At the GGA-PBEsol level, Ba3SrNi2Sb2O12 (space group P-4m2) shows a formation energy from the elements of -1.9 eV atom⁻¹.
At the rVV10 level, Ti3S4Te2 (space group C2/m) (constrained to the Hf3S4Te2 lattice) shows a calculated band gap E_g of 0.0 eV.
According to LDA, CdZn3S3Se (space group Pmm2) has a hole effective mass (harmonic mean over directions) of 0.327 m_0.
At the HSE06+D3 level, thiourea (CH4N2S) phase VI (space group Pnma) (at 3 GPa) shows a calculated minimum direct energy gap of 4.351 eV and a hole effective mass (harmonic mean over directions) of 1.607 m_0.
According to PET-OMat-S (machine-learned potential), Ti2Mn2Co2GaAl (space group P-4m2) has a compression modulus of 170 GPa.
When unstrained Ti2N (P42/mnm) is measured, the density is 4.91 g/cm³ (X-ray density). When unstrained Ti2N (rutile, P42/mnm) is measured, a = 4.945, c = 3.034 Å. According to r²SCAN, epsilon-dititanium nitride (space group P42/mnm) (biaxially strained by +1.2% in the (100) plane) has a unit-cell edge length c of 3.059 Å, a ρ of 4.890 g/cm³, an average nearest-neighbor distance ⟨d_NN⟩ of 2.076 Å, a shortest N–neighbor distance in the first coordination shell of 2.076 Å, a longest N bond length in the first coordination shell of 2.085 Å and an ε_⊥ (normal to the (100) plane) of -1.143 %.
At the HSE06+D3(BJ) level, Hf2ZrSnS8 (space group P-1) (C2/m-ordered) shows a calculated band gap E_g of 1.5 eV.
At the GGA-PBEsol level, In6GaP7 (space group R3) shows a Debye temperature derived from elastic moduli of 309.1 K and a hole effective mass (harmonic mean over directions) of 0.129 m_0.